Calculated properties

Ge(100)-(2×1) with every dimer capped by one OH and one H, the OH groups aligned on one side of the row, surface Ge atom (bonded to O and 2 Ge, and to F of the adsorbate; 1.5 Å below the adsorbate-free surface's top heavy atom) beside reacted F2 (split into 2 × F (on Ge)), surface coverage 0.78 nm⁻² / PBEsol ΔSCF on r2SCAN+rVV10 geometries (remark: a 3p hole stands in for the 3d one; other products may be lower) / Ge 3d5/2 core-level binding energy (CLBE, from the surface's pre-adsorption vacuum level, aligned to one measured peak): 34.94 eV / germanium 3d5/2 core-electron binding energy shift (ΔCEBE) from the same level in the substrate: 1.07 eV